First-principles data

[HSE12] NbV2Mo (P4/mmm), (110) surface, 6.5 Å film: WF = 4.84 eV
[LDA] AgIn3Sb2Te2 (P-4m2): formation energy per atom = -0.16 eV atom⁻¹
[r2SCAN+SOC] Mg3S2Se (Immm), (100) surface, 7.4 Å film: electron affinity = 3.18 eV
[vdW-DF2] TaNb3Co6Cu2 (Cm), neutral O interstitial, 36-atom cell, from the pure elements (remark: doubtful: it includes the strain energy of another functional's geometry): formation energy = -1.69 eV
[HSE06] CaLaGaSi (Amm2): electronic density of states near the Fermi level (within about 0.4 eV) = 0.365 states/eV per atom
[PBEsol] Na2CaZn2O4 (C2/m), Au(Zn) defect, 1 out of 6: total spin moment per cell = 1 μ_B, largest single-site spin moment (m_max) = 0.123 μ_B
[HISS] Ti3FeRh2 (P4/mmm), (101)-oriented surface, 5.6 Å thin film (remark: doubtful: it includes the strain energy of another functional's geometry): specific surface energy = 2.72 J/m^2
[PET-OMat-S (machine-learned potential)] Cd6TeS4Se (Cm): volume = 28.3 Å³ per atom
[PET-OMat-S (machine-learned potential)] DyTi2In4 (I4/mmm): formation energy per atom = -0.27 eV atom⁻¹
[optPBE-vdW] Mg2Pb3S4Se (R-3m), (11-20)-oriented surface, 6.0 Å thin film: E_vac − E_VBM = 4.83 eV
[r2SCAN] LiAuP2 (C2/m), Hg(Au) defect, 1 out of 12: a = 9.194 Å, unit-cell edge length b = 3.256 Å, c-axis lattice parameter = 5.671 Å, average nearest-neighbor distance at the 2-coordinate dopant site = 2.452 Å, change in cell volume per atom = -0.269 %
[PBEsol+SOC] Na3SmBr6 (R-3), (11-20)-oriented surface, 3.7 Å thin film: largest single-site spin moment (m_max) = 5.099 μ_B, magnitude of the largest atomic orbital magnetic moment = 2.082 μ_B
[HSE06] Mg2CdO3 (Cc), (010)-oriented surface, 10.1 Å thin film: average distance from each atom to its closest neighbor = 1.962 Å, film thickness measured between the outermost atomic centers = 8.284 Å, shortest interatomic distance d_min = 1.861 Å
[vdW-DF3-opt1] Ca2Ir4Ga3Al (P-4m2), V(Ga)^0 defect (4-fold site), relative to the pure elements, supercell of 30 atoms (remark: doubtful: it includes the strain energy of another functional's geometry): formation energy = 2.24 eV
[r2SCAN] BaMgCu2 (P63/mmc): a = 4.537 Å, c-axis lattice parameter = 11.18 Å, density ρ = 4.813 g/cm^3, average distance from each atom to its closest neighbor = 2.762 Å, shortest interatomic distance d_min = 2.641 Å
[optB88-vdW] Pb4SnSSe4 (C2/m), (010)-oriented surface, 8.5 Å thin film: electron affinity = 3.59 eV
[r2SCAN] CeRu2P2 (I4/mmm), Se substituting for P, 1 in 10: a = 4.020 Å, c-axis lattice parameter = 10.41 Å, average nearest-neighbor distance at the 5-coordinate dopant site = 2.587 Å, change in cell volume per atom = 5.014 %
[r2SCAN] Cs2TlAs (Amm2), (010)-oriented surface, 8.4 Å thin film: E_vac − E_VBM = 2.43 eV
[r2SCAN+rVV10] wurtz-stannite Ag2CdSiS4, Co(Cd) defect, 1 out of 4: total spin moment per cell = 3 μ_B, largest single-site spin moment (m_max) = 2.456 μ_B
[r2SCAN] La2YLu3O9 (P3m1), Sc substituting for Lu (site 2 of 3), 1 in 9: a = 3.709 Å, c-axis lattice parameter = 17.65 Å, average nearest-neighbor distance at the 4-coordinate dopant site = 2.058 Å, change in cell volume per atom = -0.375 %
[GW (G₀W₀@r2SCAN)] As2Se3 (P-3m1): calculated energy band gap = 0.85 eV [measured: As2Se3 (amorphous): optical gap = 1.8 eV (300 K, optical absorption)]
[r2SCAN] In6Bi2SbSe3 (C2/m): formation energy per atom = -0.30 eV atom⁻¹
[r2SCAN+rVV10] Cr3AgO8 (P-1), V(Cr)^0 defect (4-fold site), simulation box of 36 atoms: total spin moment per cell = 5 μ_B, largest single-site spin moment (m_max) = 1.541 μ_B
[HISS] Au2Ga2Sb (P63/mmc): electronic density of states near the Fermi level (within about 0.4 eV) = 0.305 states/eV per atom
[HSE06] InAl2NP2 (Imm2), (100)-oriented surface, 9.4 Å thin film: electron affinity = 3.84 eV
[PET-OMat-S (machine-learned potential)] Ta8Rh (I4/mmm): elastic modulus C44 = 56.24 GPa, Poisson's ratio ν_H in the Hill approximation = 0.375, polycrystalline longitudinal elastic wave velocity v_l = 4.102 km/s, polycrystalline transverse sound velocity = 1.835 km/s, Θ_D (elastic) = 236.4 K
[PBEsol] Zr2Ni4GaSb (P-3m1), V(Ga)^0 defect, relative to the pure elements, supercell of 32 atoms: formation energy = 3.49 eV
[vdW-DF3-opt2] Zr2Pt3PdSi4 (P-4m2): electronic density of states near the Fermi level (within about 0.4 eV) = 0.422 states/eV per atom
[PBEsol] In3GaAl2P6 (Cm), V(P)^0 defect (site 6 of 6), simulation box of 36 atoms (remark: doubtful): total spin moment per cell = 0.086 μ_B, largest single-site spin moment (m_max) = 0.007 μ_B
[HSE12s] PbHfO3 (R-3), (11-20) surface, 5.6 Å film: electron affinity = 2.14 eV
[LDA] W7Cr6 (R-3m), (10-11)-oriented surface, 12.4 Å thin film: calculated energy band gap = 0.00 eV
[LDA] Au13Ag3 (Amm2), Li(Ag) defect (next to 2 Ag and 10 Au), 1 out of 6 (remark: doubtful: it includes the strain energy of another functional's geometry): energy of substitution = -1.10 eV